{"formula": "CH₃/Rh(100)", "case": "supercell area of 1.16 nm²", "xc": "RPBE//rev-vdW-DF2", "mean adsorption energy per adsorbate (negative if bound) (0.9 per nm²) [eV]": -1.59, "mean adsorption energy per adsorbate (negative if bound) (3.4 per nm²) [eV]": -1.56, "mean adsorption energy per adsorbate (negative if bound) (5.2 per nm²) [eV]": -1.52, "mean adsorption energy per adsorbate (negative if bound) (6.9 per nm²) [eV]": -1.57, "mean adsorption energy per adsorbate (negative if bound) (8.6 per nm²) [eV]": -1.37, "mean adsorption energy per adsorbate (negative if bound) (10.3 per nm²) [eV]": -1.14}